Calculated properties

| Crystal | Symmetry | Case | Theory | Net magnetic moment [μB per atom] |
|---|---|---|---|---|
| YReFe<sub>2</sub>Si<sub>2</sub> | Cmmm | - | optB88-vdW | 0.54 |
| NbWV2O8 | P2/m | -1% uniaxial strain along [100] | GGA-PBE | 0.35 |